Calculated properties

CrPdAl2 [P4/mmm]
functional: r2SCAN
bulk resistivity times mean free path along the axis where the product is largest: 21.4 ×10⁻¹⁶ Ω m²

Y4Pt2In5 [P2/m]
functional: r2SCAN
bulk resistivity times mean free path along the axis where the product is largest: 29.9 ×10⁻¹⁶ Ω m²